Calculated properties

* tetragonal Cu4SbAs (space group P4mm, #99), +2.25% equibiaxial strain in (001): LDA DOS near EF (about ±0.2 eV) 0.343 states/eV per atom
* HfZrSn4S12, two-dimensional crystal, uniaxial Δa/a0 = +2%, with a the shortest lattice vector: PBE ionization potential (IP) 6.78 eV